First-principles data

C14H14CdN2O5S2 (space group C2/c); HSE06 hybrid DFT; calculated E_g 4.16 eV
Ta4Ni4Ir5 (space group I4/m); r2SCAN meta-GGA; local magnetic moment on Ni 0.31 μB
RbMnGeBr5 (space group C2/c); HSE06 hybrid DFT; largest sphere-integrated Mn moment magnitude 4.43 μB
VNiRh2 (space group P4/mmm); r2SCAN meta-GGA; hyperbolic bandwidth 0.00 eV; mean imaginary part of the interband dielectric function from 800 to 2500 nm 64